Calculated properties

r2SCAN gives V2AuN (space group R-3m) a formation energy of -0.75 eV/atom.
r²SCAN+rVV10 predicts that Ca₄InN (space group No. 63) has a formation energy of -0.72 eV/atom.